Computed values

With PBE0-D3(BJ)/SMD//B3LYP-D4, we obtain for Y–O bond rupture upon OH⁻ attack on the Y-silicate model compound Y(OH)₂(H₂O)-OSi(OH)₃ in aqueous media (3 more waters included explicitly, 1 mol dm⁻³ etchant, proceeds by hydrolysis) (remark: this method missed its lab check; the metal has fewer neighbors than in many solids, so may react far more easily than its film; the metal may hold too few waters; ωB97M-V's barriers on metals are below measured ones; forms with a further bridge, which can be much lower, were left out) a maximum Gibbs energy rise from the reactants or any minimum to a later transition state at 25 °C of 24.5 kJ/mol and a log10 of the per-bond transition state theory rate in s⁻¹ at 25 °C in 1 M etchant of 8.5.
With ωB97M-V/SMD//B3LYP-D4, we obtain for the solution-phase oxidation by HO₂⁻ of the Si–Ge linkage in SiH(GeH₃)₂–GeH₃ (a cluster mimicking SiGe, with water as solvent) (stepwise oxidation mechanism, 3 additional explicit waters, etchant concentration 1 mol/L) (remark: this method missed its lab check; ωB97M-V's barriers for Ge and SiGe are far above those from measured etch rates) a maximum Gibbs energy rise from the reactants or any minimum to a later transition state at 25 °C of 63.3 kJ/mol, a log10 of the per-bond transition state theory rate in s⁻¹ at 25 °C in 1 M etchant of 1.7 and a per-bond log_10(k_TST/L mol⁻¹ s⁻¹) at 25 °C in the dilute limit of 1.7.
Calculations on Si–Si bond breaking by HF attack on Si(SiH₃)₂(OH)-SiH₃ in water (cluster model for Si) (1 M etchant, 2 more waters treated explicitly, associative channel, distinct from the lowest-lying path found) with DLPNO-CCSD(T)/CBS//B3LYP-D4 plus ωB97M-V/SMD solvation (remark: this method missed its lab check) yield a maximum Gibbs energy rise from the reactants or any minimum to a later transition state at 25 °C of 128.7 kJ/mol.
With r2SCAN-D4/SMD//B3LYP-D4, we obtain for the aqueous cleavage of the Si-H bond of Si(SiH3)3-H (a cluster model of silicon) by two HF (reactants plus 3 explicit H2O, preformed etchant complex conc. 1 M, direct non-adduct route) (remark: this method missed its lab check) a maximum Gibbs energy rise from the reactants or any minimum to a later transition state at 25 °C of 89.9 kJ/mol and a decadic logarithm of the Eyring–Polanyi rate per bond in s⁻¹ at 25 °C with the pre-formed etchant complex at 1 mol dm⁻³ of -3.0.
Calculations on the aqueous cleavage of the Ga-O bond of Ga(OH)2(H2O)-OZn(OH)(H2O)2 (a cluster model of an oxide of In, Ga, Zn or Sn, such as IGZO or ITO) by HF2⁻ (pathway with the entering group first bound to the metal, at 1 M etchant with 3 more explicit waters) with ωB97M-V/C-PCM//B3LYP-D4 (remark: this method missed its lab check; the metal has fewer neighbors than in many solids, so may react far more easily than its film; the metal may hold too few waters; ωB97M-V's barriers on metals are below measured ones; forms with a further bridge, which can be much lower, were left out) yield a maximum Gibbs energy rise from the reactants or any on- or off-path minimum to a later transition state at 25 °C of 24.7 kJ/mol and a log10 of the per-bond transition state theory rate in s⁻¹ at 25 °C in 1 M etchant of 8.5.
With LC-ωPBE-D3(BJ)/SMD//B3LYP-D4, we obtain for Si(OH)₂F–OSi(OH)₃ + H₃O⁺(aq) (Si–O acid hydrolysis, SiO₂ cluster model) (3 additional explicit water molecules, 1 M etchant, associative mechanism) (remark: this method missed its lab check; probably too high, as the hydronium must stay beside the bond) a maximum Gibbs energy rise from the reactants or any minimum to a later transition state at 25 °C of 79.0 kJ/mol and a log10 of the per-bond transition state theory rate in s⁻¹ at 25 °C in 1 M etchant of -1.0.
With PBE0-D3(BJ)/SMD//B3LYP-D4, we obtain for the aqueous reaction of H₂SO₄ with Si(OH)₃–N(SiH₃)₂ (a molecular model of silicon nitride) to cleave the Si–N linkage (with 3 extra water molecules treated explicitly, 1 mol L⁻¹ preassembled etchant, via an associative pathway) (remark: this method missed its lab check; ωB97M-V's Si-N barriers are far below those from measured etch rates) a maximum Gibbs energy rise from the reactants or any minimum to a later transition state at 25 °C of 46.4 kJ/mol and a decadic logarithm of the Eyring–Polanyi rate per bond in s⁻¹ at 25 °C with the pre-formed etchant complex at 1 mol dm⁻³ of 4.7.
With LC-ωPBE-D3(BJ)/SMD//B3LYP-D4, we obtain for the solution-phase oxidation by HO₂⁻ of the Si–Ge linkage in SiH₂F–GeH₃ (a cluster mimicking SiGe, with water as solvent) (extra explicit H2O: 3, etchant: 1 mol/L, path: alternative to lowest found, mechanism: multistep oxidation) (remark: this method missed its lab check; rough, as a constrained structure stands in for a saddle; ωB97M-V's barriers for Ge and SiGe are far above those from measured etch rates) a maximum Gibbs energy rise from the reactants or any minimum to a later transition state at 25 °C of 55.1 kJ/mol.
Calculations on the aqueous cleavage of the In-O bond of In(OH)2(H2O)-OGa(OH)2(H2O) (a cluster model of an oxide of In, Ga, Zn or Sn, such as IGZO or ITO) by H2O2 (keeping its O-O bond) (pathway with the entering group first bound to the metal, at 1 M etchant with 3 more explicit waters) with ωB97M-V/SMD//B3LYP-D4 (remark: this method missed its lab check; the metal has fewer neighbors than in many solids, so may react far more easily than its film; the metal may hold too few waters; ωB97M-V's barriers on metals are below measured ones; forms with a further bridge, which can be much lower, were left out) yield a maximum Gibbs energy rise from the reactants or any minimum to a later transition state at 25 °C of 43.4 kJ/mol and a log10 of the per-bond transition state theory rate in s⁻¹ at 25 °C in 1 M etchant of 5.2.
With PBE0-D3(BJ)/SMD//B3LYP-D4, we obtain for the cleavage of the Al–O bond by HF in water for the Al(OH)F(H₂O)-OAl(OH)₂(H₂O) cluster model of Al₂O₃ (pathway with the entering group first bound to the metal, at 1 M etchant with 3 more explicit waters) (remark: this method missed its lab check; the metal has fewer neighbors than in many solids, so may react far more easily than its film; the metal may hold too few waters; ωB97M-V's barriers on metals are below measured ones; forms with a further bridge, which can be much lower, were left out) a maximum Gibbs energy rise from the reactants or any minimum to a later transition state at 25 °C of 55.2 kJ/mol and a log10 of the per-bond transition state theory rate in s⁻¹ at 25 °C in 1 M etchant of 3.1.
Calculations on the oxidation of the Ge–Si bond in Ge(OSiH₃)₂(SiH₃)-SiH₃ (a cluster model of native-oxide-covered SiGe) by aqueous H₂O₂ (extra explicit H2O: 3, etchant: 1 mol/L, path: alternative to lowest found, mechanism: multistep oxidation) with LC-ωPBE-D3(BJ)/SMD//B3LYP-D4 (remark: this method missed its lab check; ωB97M-V's barriers for Ge and SiGe are far above those from measured etch rates) yield a maximum Gibbs energy rise from the reactants or any minimum to a later transition state at 25 °C of 135.9 kJ/mol.
With r2SCAN-D4/SMD//B3LYP-D4, we obtain for the cleavage of the In–O bond by aqueous OH⁻ in the InF₂(H₂O)-OIn(OH)₂(H₂O) cluster model of In₂O₃ (3 more waters included explicitly, 1 mol dm⁻³ etchant, proceeds by hydrolysis) (remark: this method missed its lab check; the metal has fewer neighbors than in many solids, so may react far more easily than its film; the metal may hold too few waters; ωB97M-V's barriers on metals are below measured ones; forms with a further bridge, which can be much lower, were left out) a maximum Gibbs energy rise from the reactants or any minimum to a later transition state at 25 °C of 39.4 kJ/mol and a log10 of the per-bond transition state theory rate in s⁻¹ at 25 °C in 1 M etchant of 5.9.
Calculations on the aqueous Ge–O cleavage reaction between F⁻ and GeF₃-OSiH₃ (a molecular model of the oxide of SiGe) (1 M etchant, 3 more waters treated explicitly, associative channel, distinct from the lowest-lying path found) with r2SCAN-D4/SMD//B3LYP-D4 (remark: this method missed its lab check; rough, as a constrained structure stands in for a saddle) yield a maximum Gibbs energy rise from the reactants or any minimum to a later transition state at 25 °C of 43.0 kJ/mol.
Calculations on the hydrolytic cleavage of the Si–H bond in Si(OH)₃-H in liquid water (associative reaction in pure water with 3 more waters included explicitly) with PBE0-D3(BJ)/SMD//B3LYP-D4 (remark: this method missed its lab check) yield a maximum Gibbs energy rise from the reactants or any minimum to a later transition state at 25 °C of 94.7 kJ/mol and a log10 of the pseudo-first-order Eyring rate constant per bond in s⁻¹ at 25 °C in pure water of -3.8.
With PBE0-D3(BJ)/SMD//B3LYP-D4, we obtain for the aqueous oxidation of the Si-Si bond of SiH2(OH)-Si(SiH3)2GeH3 (a cluster model of SiGe) by HO2⁻ (3 further explicit waters, etchant at 1 mol/L, multistep oxidation) (remark: this method missed its lab check) a maximum Gibbs energy rise from the reactants or any minimum to a later transition state at 25 °C of 34.1 kJ/mol and a log10 of the per-bond transition state theory rate in s⁻¹ at 25 °C in 1 M etchant of 6.8.
With ωB97M-V/SMD//B3LYP-D4, we obtain for the Si-O bond-breaking reaction in wet etching of As-doped oxide (modeled as a SiF₃-OAs(OH)₂ cluster) by aqueous OH⁻ (3 additional explicit water molecules, 1 M etchant, associative mechanism) (remark: this method missed its lab check) a maximum Gibbs energy rise from the reactants or any minimum to a later transition state at 25 °C of 65.4 kJ/mol and a log10 of the per-bond transition state theory rate in s⁻¹ at 25 °C in 1 M etchant of 1.3.
Calculations on the aqueous cleavage of the Si-C bond of Si(OH)3-CH2SiH3 (a cluster model of SiC or SiCO) by acid hydrolysis with H3O⁺ (3 further explicit waters, etchant at 1 mol/L, an alternative to the lowest path found, direct path with no adduct) with ωB97M-V/SMD//B3LYP-D4 (remark: this method missed its lab check; probably too high, as the hydronium must stay beside the bond) yield a maximum Gibbs energy rise from the reactants or any minimum to a later transition state at 25 °C of 164.3 kJ/mol.
With PBE0-D3(BJ)/SMD//B3LYP-D4, we obtain for the reaction of Si(NHSiH₃)(OH)₂-NHSiH₃ (SiN cluster model) with liquid water to break the Si-N bond (associative reaction in pure water with 3 more waters included explicitly) (remark: this method missed its lab check; ωB97M-V's Si-N barriers are far below those from measured etch rates) a maximum Gibbs energy rise from the reactants or any minimum to a later transition state at 25 °C of 86.2 kJ/mol and a log10 of the pseudo-first-order Eyring rate constant per bond in s⁻¹ at 25 °C in pure water of -2.3.
Calculations on the aqueous reaction of HF with Si(NH₂)₂F–NHSiH₃ (a molecular model of silicon nitride) to cleave the Si–N linkage (2 additional explicit water molecules, 1 M etchant, associative mechanism) with DLPNO-CCSD(T)/CBS//B3LYP-D4 plus ωB97M-V/SMD solvation (remark: this method missed its lab check; probably overstates the barrier, as another protonated group would leave first; ωB97M-V's Si-N barriers are far below those from measured etch rates) yield a maximum Gibbs energy rise from the reactants or any minimum to a later transition state at 25 °C of 67.0 kJ/mol and a log10 of the per-bond transition state theory rate in s⁻¹ at 25 °C in 1 M etchant of 1.1.
Calculations on the Si-N bond-breaking step in wet etching of hydrogen-rich nitride or polysilazane by aqueous OH⁻ (cluster model SiH₃-NHSiH₃) (3 additional explicit water molecules, 1 M etchant, associative mechanism) with ωB97M-V/C-PCM//B3LYP-D4 (remark: this method missed its lab check; ωB97M-V's Si-N barriers are far below those from measured etch rates) yield a maximum Gibbs energy rise from the reactants or any minimum to a later transition state at 25 °C of 42.3 kJ/mol and a log10 of the per-bond transition state theory rate in s⁻¹ at 25 °C in 1 M etchant of 5.4.
With ωB97M-V/SMD//B3LYP-D4, we obtain for the aqueous cleavage of the Si-O bond of Si(CH3)(OH)2-OSiH3 (a cluster model of a low-k organosilicate) by HF with acetic acid (3 further explicit waters, etchant at 1 mol/L, its parts already together, an alternative to the lowest path found, associative path) (remark: this method missed its lab check) a maximum Gibbs energy rise from the reactants or any minimum to a later transition state at 25 °C of 59.0 kJ/mol.
With LC-ωPBE-D3(BJ)/SMD//B3LYP-D4, we obtain for the aqueous cleavage of the Zn-O bond of Zn(OH)(H2O)2-OZn(OH)(H2O)2 (a cluster model of an oxide of In, Ga, Zn or Sn, such as IGZO or ITO) by HF2⁻ with NH4⁺ (pathway with the new ligand coordinating to the metal first, 3 additional explicit waters, preformed etchant complex at 1 mol/L) (remark: this method missed its lab check; the metal has fewer neighbors than in many solids, so may react far more easily than its film; the metal may hold too few waters; ωB97M-V's barriers on metals are below measured ones; forms with a further bridge, which can be much lower, were left out) a maximum Gibbs energy rise from the reactants or any on- or off-path minimum to a later transition state at 25 °C of 36.9 kJ/mol and a decadic logarithm of the Eyring–Polanyi rate per bond in s⁻¹ at 25 °C with the pre-formed etchant complex at 1 mol dm⁻³ of 6.3.
With PBE0-D3(BJ)/SMD//B3LYP-D4, we obtain for the H₃O⁺-assisted cleavage of the Si–N bond of Si(NH₂)₂(OH)-NH₂ (a Si3N4 model cluster) by HF in water (with 3 extra water molecules treated explicitly, 1 mol L⁻¹ preassembled etchant, via an associative pathway) (remark: this method missed its lab check; another path, with a much lower barrier, may be taken instead; ωB97M-V's Si-N barriers are far below those from measured etch rates) a maximum Gibbs energy rise from the reactants or any minimum to a later transition state at 25 °C of 50.4 kJ/mol and a decadic logarithm of the Eyring–Polanyi rate per bond in s⁻¹ at 25 °C with the pre-formed etchant complex at 1 mol dm⁻³ of 4.0.
With ωB97M-V/SMD//B3LYP-D4, we obtain for Si(SiH₃)(OH)₂-SiH₃ + HF₂⁻ + NH₄⁺ (aqueous Si–Si cleavage, Si cluster model) (with 3 extra water molecules treated explicitly, 1 mol L⁻¹ preassembled etchant, via an associative pathway) (remark: this method missed its lab check) a maximum Gibbs energy rise from the reactants or any minimum to a later transition state at 25 °C of 53.9 kJ/mol and a decadic logarithm of the Eyring–Polanyi rate per bond in s⁻¹ at 25 °C with the pre-formed etchant complex at 1 mol dm⁻³ of 3.4.
With ωB97M-V/SMD//B3LYP-D4, we obtain for In–As bond cleavage in In(OH)₂(H₂O)-AsH₂ (InAs cluster model) by acetic acid in aqueous solution (3 additional explicit waters, etchant concentration 1 mol L⁻¹, via initial coordination of the entering ligand to the metal, not the lowest route located) (remark: this method missed its lab check; the vibrations don't confirm a saddle; the metal has fewer neighbors than in many solids, so may react far more easily than its film; the metal may hold too few waters; ωB97M-V's barriers on metals are below measured ones) a maximum Gibbs energy rise from the reactants or any minimum to a later transition state at 25 °C of 105.9 kJ/mol.
With PBE0-D3(BJ)/SMD//B3LYP-D4, we obtain for SiGe oxide etching by aqueous HF plus H₃O⁺ (cluster Si(OH)₃-OGe(OH)₃, Si-O bond broken) (3 extra explicit H2O, [preassociated etchant] = 1 M, associative alternative to the lowest-energy path found) (remark: this method missed its lab check) a maximum Gibbs energy rise from the reactants or any minimum to a later transition state at 25 °C of 60.0 kJ/mol.
With LC-ωPBE-D3(BJ)/SMD//B3LYP-D4, we obtain for the aqueous oxidation of the Si-H bond of SiH(SiH3)2-H (a cluster model of silicon) by H2O2 with NH3 (3 further explicit waters, etchant at 1 mol/L, its parts already together, an alternative to the lowest path found, one-step oxidation) (remark: this method missed its lab check) a maximum Gibbs energy rise from the reactants or any minimum to a later transition state at 25 °C of 135.8 kJ/mol.
With r2SCAN-D4/SMD//B3LYP-D4, we obtain for HF₂⁻-mediated Si–N bond breaking in the Si(NH₂)₃-N(SiH₃)₂ cluster model of silicon nitride in water (1 M etchant, 3 more waters treated explicitly, associative channel, distinct from the lowest-lying path found) (remark: this method missed its lab check; ωB97M-V's Si-N barriers are far below those from measured etch rates) a maximum Gibbs energy rise from the reactants or any minimum to a later transition state at 25 °C of 78.5 kJ/mol.
Calculations on Si–O scission (cluster: Si(CH₃)₂(OH)-OH, model for: low-k SiCOH, etchant: aq. F⁻) (3 additional explicit water molecules, 1 M etchant, associative mechanism) with DLPNO-CCSD(T)/CBS//B3LYP-D4 plus ωB97M-V/SMD solvation (remark: this method missed its lab check) yield a maximum Gibbs energy rise from the reactants or any minimum to a later transition state at 25 °C of 100.6 kJ/mol and a log10 of the per-bond transition state theory rate in s⁻¹ at 25 °C in 1 M etchant of -4.8.
With r2SCAN-D4/SMD//B3LYP-D4, we obtain for aqueous-phase Si–H bond scission by HF in the native silicon oxide model cluster Si(OSiH₃)(SiH₃)₂-H (3 additional explicit water molecules, 1 M etchant, associative mechanism) (remark: this method missed its lab check) a maximum Gibbs energy rise from the reactants or any minimum to a later transition state at 25 °C of 57.1 kJ/mol and a log10 of the per-bond transition state theory rate in s⁻¹ at 25 °C in 1 M etchant of 2.8.
With LC-ωPBE-D3(BJ)/SMD//B3LYP-D4, we obtain for OH⁻-mediated Si–N bond breaking in the Si(NHSiH₃)(NH₂)₂-NHSiH₃ cluster model of silicon nitride in water (1 M etchant, 3 more waters treated explicitly, associative channel, distinct from the lowest-lying path found) (remark: this method missed its lab check; ωB97M-V's Si-N barriers are far below those from measured etch rates) a maximum Gibbs energy rise from the reactants or any minimum to a later transition state at 25 °C of 62.9 kJ/mol.
Calculations on the aqueous cleavage of the Ge-Si bond of Ge(SiH3)(OH)2-SiH3 (a cluster model of SiGe) by F⁻ (2 further explicit waters, etchant at 1 mol/L, associative path) with r2SCAN-D4/SMD//B3LYP-D4 (remark: this method missed its lab check; ωB97M-V's barriers for Ge and SiGe are far above those from measured etch rates) yield a maximum Gibbs energy rise from the reactants or any minimum to a later transition state at 25 °C of 103.5 kJ/mol and a log10 of the per-bond transition state theory rate in s⁻¹ at 25 °C in 1 M etchant of -5.3.